{"compound": "reaction 2 Zn(C2H5)2(g) + MoO2F2(g) → Mo(s) + 2 Zn(C2H5)F(g) + C2H4(g) + 2 CO(g) + 3 H2(g)", "method": "rev-vdW-DF2", "remark": "this method missed its lab check, putting depositions too far uphill", "electronic reaction energy [eV]": 4.32, "reaction free energy with each gas at 1 bar (200 °C) [eV]": 0.48, "reaction free energy with each gas at 1 bar (300 °C) [eV]": -0.18, "reaction free energy with each gas at 1 bar (400 °C) [eV]": -0.84}